Computed values

| Formula | Space group | Case | Functional | Remark | Result |
|---|---|---|---|---|---|
| LiPtVZn | F-43m | - | N12 | - | lowest optical phonon at the zone centre (negative if imaginary) 194.9 cm⁻¹ |
| Br4HgPbTl2 | C2/m | biaxial ε∥ = -1%, (100) plane | HSE06 | - | calculated smallest direct gap 2.912 eV |
| AsCs2PSr2 | P4mm | - | WC | - | mean electron mass 0.22 electron masses |
| Ag5HfMg4 | P4/mmm | - | PBEsol | - | volume 18 Å³ per atom |
| CrSbZr | Pnma | - | mBEEF | - | net moment 0.0 μB per atom |
| AgS8Sc5 | F-43m | - | SevenNet-l3i5 (machine-learned potential) | - | shear modulus (Hill average) 19.28 GPa; Young's modulus (Hill average) 53.07 GPa; elastic constant C11 88.34 GPa; elastic constant C12 62.95 GPa; elastic constant C44 25.52 GPa; Poisson's ratio (Hill average) 0.376 |
| F6Rb2Ru | P-3m1 | lattice parameters set to Cs2RuF6 values | LDA | - | net moment 0.2 μB per atom |
| Sn3Te4 | R-3m | -0.75% biaxial strain in the (0001) plane | r2SCAN+rVV10 | - | lattice constant a 4.166 Å; lattice constant c 45.63 Å; density 6.295 g/cm³; mean distance to the nearest neighbour 2.930 Å; shortest distance from Te to its first shell of neighbours 2.903 Å; longest distance from Te to its first shell of neighbours 2.965 Å |
| W2Au10Zn3Pd | Amm2 | - | BEEF-vdW | - | density of states within about 0.4 eV of the Fermi level 0.491 states/eV per atom |
| BiTe | Fm-3m | - | r2SCAN | - | mean Fermi velocity 11.98 10⁵ m/s |
| Fe3Ni6PdPt2 | Pmm2 | - | EAM (force field) | - | lowest optical phonon at the zone centre (negative if imaginary) 78.62 cm⁻¹ |
| Cr5Ga2Ti | P-4m2 | - | PBEsol | - | density of states within about 0.2 eV of the Fermi level 0.783 states/eV per atom |
| ordered Ba0.5Sr0.5F | R-3m | lattice parameters set to BaCaF2 values | HSE06 | - | calculated band gap 0.0 eV |
| GaMgZn | I4mm | - | LDA | doubtful | mean Fermi velocity 11.53 10⁵ m/s |
| BeHgS4Zn2 | R3m | - | PBEsol | without LO-TO splitting | top optical phonon 590 cm⁻¹ |
| HfInZr6 | Amm2 | - | r2SCAN | - | density 7.629 g/cm³; mean distance to the nearest neighbour 3.143 Å; lattice constant a 8.913 Å; lattice constant b 6.417 Å; lattice constant c 19.20 Å |